Calculated properties

At the DFT (r2SCAN) level, SiC$_{3}$ [No. 44] shows a shear modulus (VRH average) of 278.1 GPa, an aggregate Young's modulus Y (VRH) of 631.4 GPa, a ΔE$_{mix}$ vs. P63/mmc Si and P63/mmc C of 308.6 meV atom⁻¹, a polycrystalline Poisson's ratio ν (Hill average) of 0.135, a Vickers hardness (empirical model) of 41.99 GPa and a polycrystalline longitudinal elastic wave velocity v$_{l}$ of 14.16 km/s. According to PET-MAD-S 1.6 (machine-learned potential), the LaB$_{12}$ (001) surface [No. 225] (7.6 Å thick) has a surface energy of 3.04 J/m2. At the DFT-PBEsol level, the CoPtGeSi (100) surface [No. 4] (4.8 Å thick) shows a surface energy of 0.95 J/m2. According to DFT-PBEsol, the face-centered cubic Pd (001) surface (9.7 Å thick) has a mean nearest-neighbour (NN) spacing of 2.719 angstrom, a geometric slab thickness excluding atomic radii of 7.667 angstrom and a separation of the closest pair of atoms of 2.716 angstrom. At the DFT-PBE level, NbTe4W [P-6m2] (remark: doubtful: the average over energy may be far from the value at the Fermi level itself, and can even change the other way) shows a density of states within about 0.4 eV of the Fermi energy of 0.473 states/eV per atom. At the BLYP level, the neutral C interstitial (C$_{i}$) in LaPt$_{2}$Si$_{2}$ [No. 139] (supercell size: 25 atoms, reference: pure elements) (remark: doubtful: it includes the strain energy of another functional's geometry) shows an energy of formation of 1.07 eV. At the DFT-PBE level, the ordered NbW$_{0.5}$Mo$_{0.5}$ (010) surface [No. 65] (4.5 Å thick) shows a work function φ of 4.50 eV. At the PET-OMat-S (machine-learned potential) level, the MgSnCTe (11-20) surface [No. 160] (5.8 Å thick) shows a surface energy of 0.14 J/m2.